Calculated properties

According to DFT (r2SCAN), orthorhombic LaNiGe2 (Cmcm, no. 63) has an a-axis resistivity at 300 K of 22 uOhm cm, a ρ (I ∥ b) at 300 K of 43 uOhm cm and a ρc(300 K) of 20 uOhm cm.

At the PBEsol with spin–orbit coupling level, rhombohedral Sc2SiTe (R-3m, no. 166) shows an a-axis resistivity at 300 K of 18 uOhm cm and a ρc(300 K) of 21 uOhm cm.

At the DFT (r2SCAN) level, orthorhombic Sc3AlO (Cmcm, no. 63) shows an a-axis resistivity at 300 K of 19 uOhm cm, a ρ (I ∥ b) at 300 K of 150 uOhm cm and a ρc(300 K) of 54 uOhm cm.

According to DFT (r2SCAN), hexagonal PrCuIn (P-62m, no. 189) has an a-axis resistivity at 300 K of 90 uOhm cm and a ρc(300 K) of 44 uOhm cm.

At the DFT (r2SCAN) level, hexagonal NdAuIn (P-62m, no. 189) shows an a-axis resistivity at 300 K of 76 uOhm cm and a ρc(300 K) of 24 uOhm cm.

According to DFT (r2SCAN), niobium tin carbide MAX phase has an a-axis resistivity at 300 K of 14 uOhm cm and a ρc(300 K) of 31 uOhm cm. In experiments on it, the resistivity is 57.7 μΩ cm (211 MAX phase, 300 K).

According to DFT (r2SCAN), HfTiN2 (P4/mmm) has an a-axis resistivity at 300 K of 25 uOhm cm and a ρc(300 K) of 21 uOhm cm.

At the PBEsol with spin–orbit coupling level, NiAs-type IrSn shows an a-axis resistivity at 300 K of 10 uOhm cm and a ρc(300 K) of 24 uOhm cm.

According to DFT (r2SCAN), YPt2B2C (I4/mmm) has an a-axis resistivity at 300 K of 46 uOhm cm and a ρc(300 K) of 44 uOhm cm.

At the DFT-PBEsol level, tetragonal Fe2MnAl (I4mm, no. 107) shows an a-axis resistivity at 300 K of 160 uOhm cm and a ρc(300 K) of 290 uOhm cm.

According to DFT (r2SCAN), Ti3Mn2Ag (P4/mmm) has an a-axis resistivity at 300 K of 30 uOhm cm and a ρc(300 K) of 28 uOhm cm.

At the PBEsol with spin–orbit coupling level, hexagonal Ca2ZrIr3 (P63/mmc, no. 194) shows an a-axis resistivity at 300 K of 170 uOhm cm and a ρc(300 K) of 190 uOhm cm.